Crystal	Symmetry	Case	Theory	Remark	Result
Lu4PAsBi2	P2/m	-	HSE06	-	computed band gap 0.0 eV
YZn3Sb3	P6_3/mmc	-	SevenNet-0 (machine-learned potential)	-	elastic constant C44 12.70 GPa; Poisson's ratio (Hill average) 0.374; longitudinal speed of sound in a polycrystal 3.352 km/s; transverse speed of sound in a polycrystal 1.503 km/s; elastic Debye temperature 168.5 K
ZrIr2In	P4/mmm	-	HSE06	without LO-TO splitting	highest zone-center phonon 213 cm-1
SrCaPtAu	F-43m	-	HSE06	without LO-TO splitting	highest zone-center phonon 176 cm-1
Pd7In	I4/mmm	uniaxially strained by +1% along [100]	PET-MAD-S 1.6 (machine-learned potential)	-	lowest optical phonon at the zone centre (negative if imaginary) 91.78 cm⁻¹
TaGa2F8	C2/m	-	r²SCAN+rVV10	-	formation energy -2.8 eV/atom
V5Pb	Cmmm	-	r2SCAN	-	lowest optical phonon at the zone centre (negative if imaginary) 115.6 cm⁻¹
K3Nb2BiO9	P-3m1	-	LAK	-	electron effective mass 0.33 m_e
V2Pd	P4/nmm	pressure: 4 GPa	HSE06	-	computed band gap 0.0 eV
TeOSe	P2_1/m	-	rVV10	-	computed band gap 1.0 eV
CaZnPH	R-3m	-	rev-vdW-DF2	-	bulk modulus 62 GPa
Pt3Ag2Cu	P-3m1	-	PET-MAD-S 1.6 (machine-learned potential)	-	shear modulus (Hill average) 53.97 GPa; Young's modulus (Hill average) 146.4 GPa; elastic constant C11 300.9 GPa; elastic constant C12 131.2 GPa; elastic constant C13 109.2 GPa; elastic constant C33 244.3 GPa
Na2CdSnS4	I-4	strained +2.25% in shear between [110] and [001]	PBEsol	without LO-TO splitting	highest zone-center phonon 344 cm-1
AlCo2Ni	P4/mmm	-	WC	-	density of states within about 0.2 eV of the Fermi level 1.183 states/eV per atom; mean Fermi velocity 1.887 10⁵ m/s; spin polarisation near the Fermi level -73.19 %; largest spin moment on one atom 1.357 μB
Cd4Zn3S5Te2	R3m	+1% biaxial strain in the (0001) plane	r2SCAN	doubtful: the gap is so narrow that the bands may be crossed or inverted	computed smallest direct gap 0.118 eV
SrLa2S2F4	I4/mmm	(001)-plane biaxial strain: +0.5%	HSE06	-	volume 18 Å³/atom
YTlTe2	R-3m	-	r2SCAN	-	volume 35 Å³/atom
Ag2Zn2In2Te3Se3	P1	-	r²SCAN+D4+SOC	-	computed band gap 0.2 eV
Hf2RuN3	Immm	constrained to the Hf2NbN3 lattice	HSE03+SOC	-	density of states within about 0.2 eV of the Fermi level 0.205 states/eV per atom
Ba2TiGeO6	Fm-3m	-	r2SCAN	-	volume 12 Å³/atom
CaSnTe2	P4/mmm	-	PET-MAD-S 1.6 (machine-learned potential)	without LO-TO splitting	highest zone-center phonon 164 cm-1
CaMgPH	P4/nmm	-	HSE06	-	computed smallest direct gap 2.213 eV
Zr2Au	I4/mcm	-	rev-vdW-DF2	-	density of states within about 0.2 eV of the Fermi level 1.242 states/eV per atom
MgZnSi2Sb3P	P1	+1.6% uniaxial strain along [001], other dimensions held	HSE06	-	computed band gap 1.2 eV